Relaxed structures from a DFT study of these cases:
- a Si vacancy with added H near the interface of amorphous SiO2 on amorphous InGaZnO4
- a Si vacancy near the interface of amorphous SiO2 on amorphous InGaZnO4

They can include metastable forms and reference structures, such as a clean host or a free molecule. Learned potentials proposed many of the starting structures, and made any amorphous part.

A periodic cell (Ga20In20O150Si34Zn20, charge +3, net moment 1 μB), relaxed in HSE06:
244
Lattice="11 0 0 0 11 0 0 0 26.3236" pbc="T T T"
Si 9.34 10.084 0.017
O 7.646 9.985 0.114
O 9.807 0.542 0.361
O 6.75 1.912 0.434
Zn 8.887 2.134 0.486
Zn 0.446 5.824 0.527
O 1.548 7.518 0.499
O 4.659 3.752 0.552
Ga 6.289 0.164 0.682
O 2.143 2.534 0.706
O 2.167 10.476 0.824
In 5.389 5.808 0.876
O 9.541 6.065 0.95
O 6.642 7.465 1.072
O 10.009 9.041 1.092
In 8.611 7.612 1.821
Zn 2.997 3.895 1.948
Ga 0.879 8.743 1.877
O 9.088 3.267 2.041
In 1.878 1.04 2.176
O 1.059 4.782 2.162
O 5.997 10.822 2.445
O 4.286 5.445 2.642
Zn 4.565 9.433 2.697
Ga 10.688 3.661 2.795
O 2.658 8.487 2.827
O 10.915 7.549 3.087
O 0.674 10.28 3.141
Zn 7.819 2.556 3.231
O 5.964 2.886 3.2
O 0.43 2.065 3.322
O 3.106 2.531 3.407
O 3.459 10.956 3.384
O 8.115 8.601 3.571
Zn 3.629 7.016 3.717
Ga 5.516 4.563 3.779
Zn 0.782 5.97 3.824
Zn 7.419 10.372 3.75
O 6.972 5.681 3.853
In 4.972 1.259 4
O 8.495 0.984 4.139
Ga 2.19 9.847 4.125
O 5.079 8.279 4.253
O 10.297 4.604 4.405
In 10.555 0.671 4.597
In 9.886 8.273 4.746
Zn 6.812 7.48 4.764
O 2.351 6.226 4.952
Ga 2.439 2.211 5.119
O 6.207 10.963 5.231
In 8.368 5.008 5.278
O 4.727 4.621 5.432
O 1.558 0.603 5.451
O 7.249 3.276 5.654
O 2.526 9.102 5.724
O 9.903 10.055 5.713
O 8.552 7.01 5.788
O 4.1 1.802 5.887
Zn 5.045 9.414 5.927
O 1.745 3.636 6.072
O 0.145 7.252 6.13
In 7.774 1.256 6.21
Zn 10.813 3.772 6.197
Ga 3.078 4.967 6.239
O 9.999 1.975 6.342
Ga 1.904 7.559 6.489
Ga 5.62 3.612 6.768
O 6.165 8.057 6.921
O 9.433 4.89 7.211
In 2 10.555 7.283
O 3.095 6.452 7.407
Ga 9.922 6.758 7.444
O 4.202 10.205 7.533
Ga 4.461 1.036 7.641
O 6.089 1.894 7.55
Zn 9.815 10.037 7.642
O 6.5 4.986 7.739
O 3.896 3.955 7.753
O 7.796 10.783 7.854
Zn 5.272 6.593 7.985
Ga 7.376 8.89 8.01
O 8.716 2.351 8.21
O 9.119 8.274 8.214
O 1.642 8.69 8.243
Zn 10.614 1.803 8.313
O 0.259 0.017 8.405
O 2.736 1.321 8.366
Ga 7.993 4.111 8.457
Ga 2.527 3.13 8.618
O 0.317 6.277 8.726
O 0.695 3.378 8.85
Ga 6.913 1.075 9.217
In 2.234 7.024 9.4
O 4.396 7.562 9.479
O 5.069 0.654 9.64
Ga 10.78 4.811 9.633
O 6.752 8.979 9.736
In 4.684 9.582 9.668
O 6.976 2.982 9.756
O 8.931 4.994 9.807
Zn 0.825 9.601 9.936
O 3.336 3.141 10.365
Zn 5.266 3.786 10.421
O 6.077 5.631 10.714
O 2.841 10.141 10.736
O 7.657 0.468 10.826
O 3.152 5.844 10.833
O 10.246 10.241 10.852
In 3.142 1.147 10.954
In 8.315 9.45 11.041
Ga 7.873 5.767 11.129
O 1.282 8.023 11.148
O 9.794 2.388 11.323
Ga 4.709 6.737 11.264
O 0.392 4.987 11.383
Zn 2.272 4.32 11.538
O 8.637 7.353 11.604
In 7.781 2.385 11.701
Ga 10.581 0.796 11.812
O 1.286 1.492 11.968
O 4.706 8.549 11.991
O 5.726 2.691 12.083
Zn 10.169 3.915 12.518
O 7.925 4.443 12.452
In 0.295 6.841 12.538
In 2.627 8.917 12.612
O 3.639 1.463 13.049
O 4.71 5.806 13.183
O 7.377 9.324 13.205
Ga 5.556 9.575 13.316
Si 5.167 1.881 13.392
O 9.884 10.964 13.398
O 5.915 0.417 13.505
O 2.501 4.257 13.465
O 2.263 6.903 13.488
Zn 8.402 7.679 13.55
O 10.057 5.595 13.697
O 10.267 8.308 13.675
O 1.315 9.996 13.756
O 8.23 1.993 13.921
In 1.836 2.215 13.914
In 6.366 4.583 13.874
Si 3.229 5.655 13.92
Zn 7.892 0.094 13.974
O 10.792 2.811 14.039
Si 10.778 9.784 14.124
O 4.106 9.316 14.444
O 5.428 2.927 14.587
O 7.34 6.387 14.613
Si 9.442 2.503 14.875
Si 9.595 5.391 15.224
O 8.912 3.943 15.449
O 3.519 5.663 15.514
O 8.373 6.453 15.642
O 10.345 9.948 15.697
O 2.172 2.162 15.873
Si 4.014 9.764 16.008
O 9.8 1.519 16.1
O 10.847 5.671 16.17
O 5.419 10.499 16.294
O 2.765 10.673 16.399
O 7.913 10.82 16.367
Si 9.539 0.005 16.598
Si 2.469 1.144 17.048
Si 3.505 5.05 16.998
O 3.942 8.468 16.979
O 4.57 3.864 17.091
Si 6.541 0.19 17.203
O 6.301 1.78 17.329
O 1.987 4.672 17.429
Si 0.564 5.423 17.576
O 3.771 1.537 17.948
Si 5.01 2.568 17.943
O 1.249 1.017 18.095
O 4.038 6.155 18.085
O 0.892 6.927 18.134
O 9.918 10.821 18.14
Si 4.214 7.705 18.337
O 10.543 4.642 18.539
O 8.556 7.941 18.695
O 6.56 10.559 18.691
Si 10.941 0.769 18.977
O 5.536 8.178 19.134
O 8.454 6.87 19.208
O 10.114 2.121 19.266
O 5.417 3.067 19.427
O 2.921 8.112 19.47
Si 1.367 7.329 19.593
Si 10.309 3.627 19.779
Si 5.916 9.643 19.833
O 0.41 8.409 20.265
O 4.417 10.074 20.34
O 0.349 0.041 20.354
O 3.126 3.824 20.422
O 1.666 6.059 20.485
O 0.629 3.642 20.683
Si 4.715 3.793 20.677
O 9.06 4.098 20.696
O 5.137 5.358 20.84
Si 3.486 8.918 20.938
Si 1.86 4.555 21.075
Si 0.66 9.725 21.202
O 6.778 9.676 21.172
O 2.225 9.583 21.619
O 4.136 7.704 21.743
O 5.014 3 22.038
Si 5.04 6.379 22.085
Si 8.828 3.932 22.291
O 6.529 6.884 22.347
O 7.572 2.975 22.564
O 10.847 9.706 22.558
O 1.984 4.761 22.653
Si 6.804 10.314 22.702
O 6.108 0.772 22.771
O 8.93 7.987 22.787
Si 6.142 2.363 22.997
O 10.197 3.413 22.96
O 8.551 5.369 23.035
O 8.385 10.564 22.974
Si 7.878 6.847 23.199
Si 9.468 9.428 23.322
O 4.396 5.6 23.359
O 6.147 9.31 23.753
Si 2.933 5.094 23.904
O 5.783 2.769 24.524
Si 10.587 3.458 24.535
O 2.356 6.387 24.698
O 0.749 2.371 24.792
O 2.968 3.731 24.783
O 7.587 6.927 24.793
O 9.735 9.442 24.902
O 2.993 0.953 25.105
O 10.907 4.944 25.133
O 2.819 9.122 25.059
O 9.14 3.193 25.254
Si 2.248 2.393 25.414
In 8.702 5.264 25.617
In 6.187 8.459 25.587
Si 2.745 7.612 25.692
Si 3.17 10.509 25.872
Si 5.957 3.2 26.075
O 6.858 4.56 26.243
O 4.297 7.304 26.158
O 4.785 10.32 26.287

A periodic cell (Ga20HIn20O150Si34Zn20, charge +1), relaxed in r2SCAN:
245
Lattice="11 0 0 0 11 0 0 0 26.3236" pbc="T T T"
O 4.832 10.275 0
O 7.676 9.941 0.126
Si 9.371 10.054 0.057
O 9.814 0.524 0.402
O 6.782 1.866 0.44
O 1.577 7.47 0.521
Zn 8.897 2.114 0.646
O 4.684 3.705 0.573
Zn 0.477 5.772 0.611
Ga 6.342 0.124 0.736
O 2.199 2.509 0.746
O 2.189 10.443 0.824
In 5.435 5.76 0.921
O 9.569 6.014 0.993
O 10.04 9 1.121
O 6.668 7.438 1.151
In 8.658 7.566 1.903
Ga 0.937 8.697 1.921
Zn 3.005 3.883 2.013
In 1.92 1.001 2.214
O 9.052 3.239 2.193
O 1.074 4.733 2.222
O 6.076 10.75 2.489
O 4.318 5.393 2.67
O 2.724 8.448 2.846
Zn 4.642 9.367 2.75
Ga 10.696 3.615 2.885
O 10.95 7.47 3.085
O 0.748 10.236 3.135
O 6.005 2.84 3.175
O 0.44 2.002 3.308
O 3.533 10.925 3.352
O 3.14 2.533 3.465
Zn 7.863 2.489 3.483
O 8.171 8.55 3.667
Ga 5.565 4.51 3.801
Zn 3.679 6.978 3.751
O 7.025 5.628 3.919
Zn 0.791 5.912 3.941
Zn 7.419 10.291 3.884
In 5.044 1.21 4.032
O 8.555 0.837 4.248
Ga 2.255 9.842 4.161
O 5.145 8.205 4.291
O 10.366 4.522 4.523
In 10.642 0.629 4.674
In 9.961 8.197 4.791
O 2.424 6.143 4.943
Zn 6.846 7.408 4.888
Ga 2.568 2.222 5.2
O 6.171 10.888 5.291
O 1.748 0.575 5.404
In 8.402 4.933 5.39
O 4.768 4.592 5.458
O 7.279 3.156 5.596
O 2.663 9.027 5.72
O 10.538 9.863 5.778
O 4.269 1.902 5.94
O 8.601 6.957 5.853
Zn 5.037 9.325 5.999
O 0.197 7.014 6.088
O 10.094 1.878 6.325
O 1.869 3.575 6.293
Ga 3.163 4.998 6.298
In 7.914 1.244 6.381
Zn 10.869 3.667 6.37
Ga 1.898 7.543 6.514
Ga 5.633 3.516 6.752
O 6.221 7.971 6.974
O 9.433 4.783 7.311
In 2.003 10.51 7.265
O 3.045 6.422 7.446
Ga 9.977 6.649 7.483
O 8.138 10.539 7.549
O 6.143 1.845 7.647
O 4.244 10.172 7.595
Ga 4.511 0.993 7.7
O 6.571 4.931 7.677
Zn 10.013 9.85 7.659
O 4.002 3.932 7.913
Ga 7.497 8.856 7.964
O 2.743 1.293 8.225
O 1.553 8.638 8.166
Zn 5.58 6.618 8.313
O 9.201 8.136 8.289
Zn 10.355 1.679 8.352
O 0.314 0.018 8.46
O 8.493 2.24 8.501
Ga 2.384 3.068 8.451
Ga 7.943 4.052 8.623
O 0.541 3.281 8.744
O 0.343 6.177 8.746
Ga 6.85 1.458 9.449
In 2.24 6.992 9.39
O 4.323 7.669 9.48
Ga 10.733 4.711 9.639
O 5.035 0.74 9.723
O 6.823 9.098 9.68
In 4.735 9.648 9.762
O 6.627 3.31 9.94
Zn 4.843 4.143 9.855
O 8.898 4.977 9.944
Zn 0.881 9.694 9.966
O 3.121 3.088 10.25
O 6.2 6.085 10.457
O 3.42 5.621 10.58
O 2.788 10.181 10.735
O 10.247 10.355 10.82
O 7.646 0.701 10.959
In 3.118 1.181 10.976
In 8.329 9.574 11.034
O 1.33 8.047 11.079
Ga 7.873 5.941 11.213
O 0.496 5.037 11.291
Ga 4.709 6.811 11.279
O 9.727 2.6 11.387
Zn 2.314 4.316 11.502
Ga 10.492 0.948 11.741
O 8.876 7.401 11.695
In 7.705 2.736 11.815
O 1.204 1.637 11.916
O 4.664 8.587 12.003
O 5.665 2.648 12.327
In 0.056 6.964 12.328
Zn 10.571 3.883 12.592
O 7.585 4.752 12.622
In 2.588 8.984 12.678
O 7.494 9.456 12.999
O 3.57 1.3 13.078
O 4.447 5.757 13.072
O 9.855 0.134 13.345
O 2.322 4.216 13.434
O 2.106 6.932 13.43
Si 5.084 1.71 13.537
Ga 5.636 9.295 13.497
O 10.223 5.526 13.606
O 10.379 8.495 13.63
O 5.842 0.264 13.703
Zn 7.837 0.264 13.666
O 1.329 10.295 13.722
In 5.923 4.432 13.811
Zn 8.458 7.839 13.771
In 1.775 2.05 13.938
Si 2.99 5.648 13.891
O 8.131 2.148 13.965
O 6.413 7.59 14.092
Si 10.786 9.986 14.077
O 10.765 2.743 14.157
O 3.984 9.301 14.48
O 5.168 2.766 14.769
Si 9.347 2.631 14.943
O 5.885 6.637 15.044
Si 9.682 5.527 15.141
O 8.909 4.115 15.448
O 8.714 6.768 15.374
O 3.327 5.583 15.491
O 10.36 10.152 15.652
O 2.157 2.204 15.898
Si 3.913 9.754 16.036
O 0.004 5.537 16.093
H 7.418 6.81 16.128
O 9.577 1.646 16.211
O 6.414 6.934 16.325
O 5.327 10.441 16.39
O 2.684 10.698 16.441
O 7.862 10.739 16.437
Si 9.455 0.082 16.601
Si 3.453 5.008 16.992
O 3.786 8.461 17.009
Si 2.433 1.184 17.076
O 4.581 3.879 17.094
Si 6.496 0.146 17.225
O 6.281 1.746 17.327
O 1.991 4.573 17.556
Si 0.565 5.346 17.56
Si 5.007 2.565 17.924
O 3.745 1.559 17.974
O 1.212 1.108 18.134
O 3.986 6.128 18.071
O 0.882 6.86 18.133
O 9.902 10.838 18.131
Si 4.197 7.673 18.31
O 10.501 4.619 18.545
O 6.525 10.57 18.749
Si 10.904 0.775 18.99
O 5.511 8.161 19.123
O 10.052 2.102 19.35
O 5.431 3.056 19.418
O 2.907 8.064 19.494
Si 1.352 7.283 19.585
Si 10.293 3.622 19.805
Si 5.884 9.614 19.852
O 0.379 8.367 20.245
O 0.343 0.004 20.344
O 3.139 3.798 20.442
O 4.388 10.038 20.38
O 1.653 6.037 20.522
O 0.633 3.615 20.689
Si 4.733 3.772 20.673
O 9.083 4.125 20.771
O 5.151 5.341 20.84
Si 3.462 8.862 20.952
Si 1.866 4.527 21.088
O 6.752 9.611 21.199
Si 0.634 9.68 21.186
O 2.192 9.515 21.636
O 4.143 7.668 21.774
O 5.05 2.981 22.036
Si 5.054 6.346 22.101
Si 8.853 3.897 22.36
O 6.551 6.833 22.375
O 10.817 9.678 22.543
O 7.605 2.917 22.602
O 1.995 4.713 22.673
Si 6.78 10.258 22.726
O 6.096 0.729 22.779
O 8.94 7.936 22.844
Si 6.154 2.323 23.012
O 10.217 3.369 23.035
O 8.362 10.512 23.009
O 8.554 5.319 23.143
Si 7.876 6.81 23.266
O 4.42 5.548 23.37
Si 9.467 9.395 23.355
O 6.124 9.256 23.781
Si 2.951 5.055 23.92
O 5.789 2.731 24.537
Si 10.626 3.394 24.615
O 2.381 6.362 24.697
O 0.8 2.309 24.833
O 3.001 3.697 24.804
O 7.581 6.906 24.857
O 9.78 9.436 24.926
O 3.062 0.923 25.133
O 2.87 9.081 25.079
O 10.964 4.888 25.194
O 9.192 3.123 25.36
Si 2.302 2.356 25.456
In 8.739 5.218 25.652
Si 2.776 7.569 25.716
In 6.192 8.436 25.651
Si 3.216 10.47 25.9
Si 5.98 3.152 26.096
O 6.888 4.513 26.248
O 4.327 7.249 26.185

A periodic cell (Ga20HIn20O150Si34Zn20, charge +2, net moment 1 μB), relaxed in r2SCAN:
245
Lattice="11 0 0 0 11 0 0 0 26.3236" pbc="T T T"
Si 9.334 10.114 0.092
O 4.761 10.303 0.079
O 7.639 9.989 0.172
O 6.734 1.912 0.426
O 9.779 0.574 0.478
O 1.567 7.496 0.516
Zn 8.852 2.172 0.597
O 4.655 3.768 0.579
Zn 0.466 5.807 0.555
Ga 6.295 0.173 0.738
O 2.169 2.533 0.735
O 2.106 10.436 0.839
In 5.41 5.819 0.903
O 9.561 6.055 0.974
O 10.022 9.055 1.147
O 6.627 7.506 1.15
In 8.626 7.6 1.857
Ga 0.93 8.761 1.871
Zn 3.032 3.896 1.971
In 1.923 1.038 2.201
O 9.073 3.29 2.153
O 1.094 4.771 2.182
O 6.069 10.813 2.51
O 4.324 5.443 2.679
Zn 4.648 9.403 2.705
Ga 10.714 3.657 2.838
O 2.746 8.481 2.832
O 10.987 7.535 3.087
O 6.004 2.878 3.174
O 0.734 10.259 3.182
O 0.478 2.063 3.33
O 3.166 2.546 3.446
Zn 7.867 2.572 3.428
O 3.532 10.955 3.362
O 8.156 8.569 3.639
Zn 3.699 7.016 3.74
Ga 5.579 4.554 3.784
Zn 0.839 5.958 3.837
Zn 7.476 10.343 3.822
O 7.039 5.674 3.912
In 5.056 1.241 4.037
Ga 2.276 9.845 4.138
O 8.557 0.926 4.19
O 5.149 8.266 4.306
O 10.371 4.604 4.463
In 10.639 0.644 4.617
Zn 6.867 7.451 4.846
In 9.957 8.246 4.76
O 2.418 6.194 4.951
Ga 2.537 2.211 5.161
O 6.274 10.938 5.302
O 1.692 0.577 5.448
O 4.797 4.612 5.447
In 8.418 4.971 5.377
O 7.317 3.2 5.58
O 2.613 9.072 5.731
O 10.045 10.007 5.768
O 4.209 1.827 5.949
O 8.62 6.983 5.863
Zn 5.13 9.38 5.983
O 0.2 7.184 6.123
O 1.839 3.601 6.179
Zn 10.886 3.731 6.232
In 7.928 1.246 6.31
O 10.133 1.92 6.273
Ga 3.16 4.971 6.268
Ga 1.951 7.528 6.452
Ga 5.66 3.557 6.761
O 6.24 8.013 7.007
O 9.509 4.81 7.304
In 2.087 10.545 7.286
O 3.121 6.457 7.417
Ga 9.964 6.718 7.454
O 6.182 1.903 7.591
O 4.275 10.177 7.569
Ga 4.589 0.998 7.725
O 6.603 4.923 7.715
Zn 9.891 9.98 7.684
O 3.972 3.976 7.801
O 7.896 10.711 7.91
Zn 5.422 6.52 8.113
Ga 7.459 8.85 8.099
O 1.634 8.697 8.237
Zn 10.508 1.774 8.252
O 9.207 8.229 8.286
O 0.325 0.032 8.422
O 2.829 1.299 8.408
O 8.633 2.224 8.393
Ga 2.528 3.124 8.542
Ga 7.976 3.99 8.622
O 0.348 6.252 8.728
O 0.685 3.305 8.806
Ga 7.124 1.177 9.255
In 2.268 7.01 9.371
O 4.434 7.549 9.489
Ga 10.752 4.753 9.553
O 5.218 0.623 9.665
In 4.78 9.562 9.737
O 6.846 8.902 9.847
O 6.87 3.042 9.937
O 8.917 4.971 9.912
Zn 0.821 9.602 9.877
O 3.325 3.129 10.337
Zn 5.185 3.813 10.463
O 6.094 5.671 10.692
O 2.846 10.102 10.697
In 3.077 1.123 10.849
O 3.159 5.808 10.801
O 10.241 10.27 10.772
O 7.728 0.488 10.943
O 1.254 8.068 11.075
In 8.362 9.392 11.194
O 0.435 4.947 11.27
Ga 7.862 5.739 11.276
Ga 4.694 6.706 11.302
O 9.713 2.427 11.355
Zn 2.267 4.278 11.502
Ga 10.536 0.827 11.772
O 8.769 7.276 11.786
O 1.229 1.571 11.862
In 7.715 2.48 11.869
O 4.695 8.519 12.009
O 5.613 2.687 12.211
In 0.178 6.839 12.367
Zn 10.435 3.805 12.511
In 2.583 8.946 12.626
O 7.732 4.514 12.668
O 3.557 1.21 12.98
O 4.594 5.765 13.155
O 7.402 9.213 13.303
O 9.786 10.931 13.302
O 5.922 0.294 13.402
Si 5.048 1.69 13.399
O 2.427 4.199 13.432
O 2.179 6.908 13.398
Ga 5.558 9.455 13.374
O 10.336 5.413 13.62
O 10.411 8.358 13.63
O 1.306 10.212 13.69
Zn 8.537 7.694 13.81
In 1.841 2.082 13.913
Si 3.096 5.641 13.883
Zn 7.851 0.085 14.029
O 8.155 2.005 14.039
O 10.773 2.599 14.012
In 6.046 4.355 13.96
Si 10.785 9.861 14.08
O 4.054 9.278 14.469
O 5.16 2.621 14.686
Si 9.433 2.519 14.932
Si 9.773 5.433 15.149
O 8.65 6.57 15.294
O 9.069 3.997 15.471
O 3.376 5.654 15.478
O 6.247 7.514 15.52
O 10.316 10.012 15.642
O 6.387 5.34 15.741
H 7.315 5.702 15.719
O 2.092 2.2 15.897
Si 3.969 9.821 16.019
O 0.046 5.611 16.12
O 9.75 1.542 16.177
O 5.367 10.613 16.209
O 2.682 10.701 16.338
O 7.872 10.815 16.361
Si 9.504 0.011 16.615
O 6.365 7.854 16.744
O 4.438 3.788 17.036
Si 3.534 5.097 16.983
Si 2.408 1.157 17.057
O 3.972 8.6 17.089
Si 6.491 0.225 17.19
O 6.282 1.814 17.343
O 2.074 4.887 17.643
Si 0.558 5.475 17.63
O 3.738 1.482 17.947
Si 4.947 2.56 17.929
O 4.388 6.168 17.889
Si 4.966 7.629 17.872
O 1.188 1.026 18.103
O 9.89 10.767 18.146
O 0.602 6.976 18.249
O 10.557 4.544 18.497
O 6.469 10.564 18.663
Si 10.891 0.738 19.004
O 5.743 8.131 19.178
O 10.022 2.071 19.291
O 5.346 3.093 19.406
O 2.644 8.063 19.59
Si 1.173 7.36 19.699
Si 10.312 3.579 19.775
Si 5.867 9.649 19.852
O 4.331 9.965 20.252
O 0.325 0.033 20.376
O 3.112 3.986 20.415
O 0.193 8.402 20.446
O 1.342 6.013 20.559
O 0.644 3.5 20.675
Si 4.694 3.855 20.665
O 9.1 4.132 20.716
O 5.232 5.38 20.835
Si 3.342 8.83 20.853
Si 1.77 4.554 21.087
O 6.715 9.771 21.202
Si 0.616 9.735 21.28
O 4.106 7.699 21.731
O 2.186 9.588 21.676
O 4.968 3.031 22.023
Si 5.03 6.41 22.069
Si 8.827 3.97 22.305
O 6.509 6.935 22.405
O 7.54 3.041 22.559
O 1.933 4.702 22.68
O 10.817 9.845 22.654
Si 6.746 10.367 22.745
O 6.061 0.831 22.818
O 8.913 8.048 22.852
Si 6.105 2.427 22.996
O 10.172 3.417 23.006
O 8.325 10.613 23.046
O 8.56 5.411 23.07
Si 7.868 6.891 23.238
O 4.375 5.578 23.322
Si 9.44 9.501 23.383
O 6.088 9.364 23.804
Si 2.924 5.067 23.889
O 5.761 2.85 24.527
Si 10.584 3.432 24.578
O 2.357 6.362 24.703
O 0.753 2.347 24.826
O 2.979 3.713 24.795
O 7.578 6.95 24.843
O 9.719 9.498 24.967
O 2.834 9.104 25.082
O 3.004 0.932 25.155
O 10.921 4.924 25.17
O 9.144 3.169 25.321
Si 2.259 2.383 25.438
In 8.717 5.268 25.619
In 6.18 8.478 25.624
Si 2.757 7.584 25.693
Si 3.158 10.482 25.914
Si 5.952 3.217 26.09
O 4.313 7.287 26.159
O 6.879 4.562 26.289

A periodic cell (Ga20HIn20O150Si34Zn20, charge +3), relaxed in r2SCAN:
245
Lattice="11 0 0 0 11 0 0 0 26.3236" pbc="T T T"
Si 9.299 10.105 0.076
O 4.735 10.287 0.098
O 7.612 9.989 0.171
O 9.747 0.564 0.504
O 6.738 1.913 0.462
Zn 0.462 5.812 0.539
O 1.559 7.494 0.514
Zn 8.832 2.167 0.64
O 4.654 3.761 0.592
Ga 6.271 0.173 0.725
O 2.171 2.538 0.734
O 2.071 10.427 0.835
In 5.407 5.813 0.873
O 9.547 6.026 0.976
O 6.635 7.488 1.129
O 10.003 9.051 1.127
In 8.619 7.587 1.861
Ga 0.927 8.778 1.853
Zn 3.027 3.909 1.96
In 1.899 1.047 2.186
O 9.053 3.289 2.185
O 1.086 4.789 2.179
O 6.041 10.839 2.504
O 4.307 5.473 2.661
Zn 4.613 9.432 2.664
Ga 10.708 3.689 2.846
O 2.721 8.503 2.83
O 10.965 7.554 3.075
O 5.984 2.928 3.172
O 0.708 10.273 3.186
O 0.453 2.079 3.313
O 3.145 2.56 3.433
O 3.504 10.976 3.35
Zn 7.838 2.622 3.483
O 8.152 8.608 3.625
Zn 3.689 7.042 3.723
Ga 5.561 4.607 3.776
Zn 0.837 5.989 3.829
Zn 7.455 10.371 3.796
O 7.021 5.728 3.911
In 5.025 1.279 4.005
Ga 2.256 9.865 4.139
O 8.54 0.95 4.177
O 5.134 8.306 4.277
O 10.35 4.647 4.454
In 10.628 0.668 4.617
Zn 6.86 7.513 4.842
In 9.962 8.287 4.752
O 2.404 6.246 4.953
Ga 2.515 2.239 5.152
O 6.259 10.979 5.269
O 4.78 4.657 5.441
In 8.4 5.03 5.373
O 1.673 0.604 5.45
O 7.327 3.232 5.545
O 2.626 9.113 5.736
O 10.018 10.044 5.771
O 4.193 1.864 5.93
O 8.619 7.039 5.851
Zn 5.088 9.439 5.945
O 1.797 3.649 6.108
O 0.202 7.244 6.145
Zn 10.86 3.771 6.223
Ga 3.123 4.986 6.248
In 7.919 1.271 6.293
O 10.11 1.953 6.272
Ga 1.96 7.574 6.473
Ga 5.64 3.592 6.748
O 6.237 8.066 6.927
O 9.491 4.864 7.288
In 2.078 10.588 7.299
O 3.145 6.478 7.412
Ga 9.978 6.755 7.473
O 6.178 1.936 7.552
O 4.277 10.232 7.552
Ga 4.564 1.059 7.714
O 6.588 4.978 7.664
Zn 9.895 10.005 7.692
O 3.936 3.994 7.773
Zn 5.327 6.568 7.93
O 7.88 10.743 7.88
Ga 7.443 8.875 8.068
O 1.666 8.722 8.249
Zn 10.511 1.814 8.253
O 9.193 8.261 8.287
O 0.313 0.067 8.428
O 2.817 1.348 8.417
O 8.636 2.289 8.377
Ga 2.542 3.165 8.617
Ga 7.976 4.066 8.584
O 0.366 6.27 8.744
O 0.693 3.347 8.825
Ga 7.1 1.198 9.204
In 2.275 7.032 9.401
O 4.463 7.6 9.397
O 5.198 0.695 9.645
Ga 10.774 4.783 9.609
In 4.771 9.634 9.721
O 6.838 8.93 9.818
O 6.859 3.103 9.875
O 8.93 5.001 9.905
Zn 0.9 9.662 9.923
O 3.346 3.207 10.395
Zn 5.228 3.862 10.611
O 2.845 10.177 10.698
O 7.766 0.522 10.843
O 6.145 5.689 10.838
O 10.315 10.27 10.847
In 3.148 1.185 10.914
O 3.242 5.898 10.88
Ga 4.791 6.865 11.148
O 1.319 8.087 11.115
In 8.388 9.459 11.132
O 0.451 5.019 11.323
Ga 7.931 5.784 11.308
O 9.814 2.469 11.381
Zn 2.298 4.377 11.575
In 7.798 2.462 11.708
Ga 10.599 0.85 11.785
O 8.854 7.316 11.76
O 1.287 1.584 11.922
O 4.703 8.617 11.905
O 5.772 2.715 12.229
In 0.13 6.939 12.388
Zn 10.384 3.904 12.569
O 7.992 4.463 12.633
In 2.626 8.953 12.676
O 3.652 1.409 13.022
O 7.508 9.351 13.191
O 4.488 5.8 13.261
Ga 5.643 9.414 13.342
O 9.86 0.082 13.383
O 5.954 0.327 13.433
Si 5.173 1.775 13.432
O 2.379 4.226 13.512
O 2.109 6.932 13.515
O 10.315 5.524 13.692
O 6.289 7.188 13.69
O 10.368 8.449 13.665
O 1.345 10.236 13.705
Zn 8.477 7.745 13.793
In 1.847 2.054 13.945
Zn 7.872 0.136 14.05
O 8.192 2.087 14.085
O 10.828 2.774 14.132
Si 2.946 5.652 14.07
Si 10.816 9.934 14.111
O 5.624 6.183 14.238
In 6.902 4.024 14.367
O 4.114 9.274 14.404
O 5.402 2.716 14.734
Si 9.493 2.551 14.989
Si 9.698 5.531 15.189
O 8.542 6.621 15.311
O 8.877 4.059 15.419
O 3.289 5.642 15.628
O 10.402 10.101 15.682
O 2.193 1.822 15.879
Si 4.176 9.63 16.025
O 5.432 10.656 16.12
O 10.935 5.506 16.191
O 9.777 1.621 16.259
O 7.924 10.869 16.309
Si 9.539 0.055 16.649
H 7.27 6.719 16.589
O 2.845 10.336 16.583
O 4.602 8.323 16.833
O 6.451 6.38 16.991
Si 2.495 0.86 17.111
O 4.404 3.757 17.1
Si 3.45 5.054 17.147
Si 6.523 0.216 17.163
O 6.3 1.807 17.355
O 1.956 4.734 17.69
Si 0.474 5.396 17.701
Si 5.328 7.227 17.79
O 3.785 1.366 17.973
Si 4.935 2.499 17.963
O 1.235 0.822 18.123
O 4.167 6.139 18.104
O 9.865 10.747 18.177
O 0.526 6.912 18.26
O 10.446 4.499 18.557
O 6.526 10.474 18.587
Si 10.925 0.654 19.041
O 5.937 7.979 19.108
O 10.089 2.009 19.302
O 5.33 2.997 19.448
O 2.569 8.062 19.503
Si 1.138 7.33 19.688
Si 5.934 9.492 19.744
Si 10.289 3.512 19.827
O 4.385 9.827 20.092
O 3.109 3.959 20.437
O 0.316 10.977 20.434
O 1.35 5.987 20.547
O 0.171 8.354 20.479
O 0.626 3.489 20.717
Si 4.686 3.783 20.695
Si 3.358 8.762 20.736
O 9.049 4.019 20.754
O 5.293 5.279 20.856
Si 1.766 4.539 21.097
O 6.717 9.696 21.139
Si 0.659 9.67 21.305
O 4.108 7.612 21.612
O 2.248 9.54 21.622
Si 5.045 6.364 22.028
O 4.92 2.962 22.064
Si 8.787 3.913 22.343
O 6.513 6.911 22.388
O 7.497 3.008 22.637
O 1.919 4.695 22.693
O 10.892 9.765 22.706
Si 6.771 10.306 22.665
O 6.074 0.764 22.782
O 8.944 7.997 22.851
O 8.361 10.562 22.94
Si 6.067 2.35 23.015
O 10.136 3.363 23.041
O 8.546 5.37 23.095
Si 7.867 6.867 23.223
O 4.374 5.575 23.31
Si 9.463 9.464 23.351
O 6.139 9.324 23.768
Si 2.931 5.061 23.881
O 5.709 2.734 24.559
Si 10.588 3.409 24.593
O 2.355 6.341 24.717
O 0.763 2.336 24.836
O 2.99 3.708 24.797
O 7.577 6.94 24.833
O 9.676 9.514 24.95
O 2.819 9.097 25.079
O 3.003 0.924 25.166
O 10.908 4.919 25.161
Si 2.272 2.382 25.436
O 9.171 3.155 25.388
In 8.703 5.266 25.593
In 6.184 8.464 25.594
Si 2.752 7.576 25.688
Si 3.137 10.47 25.913
Si 5.936 3.191 26.089
O 6.86 4.545 26.235
O 4.31 7.292 26.156
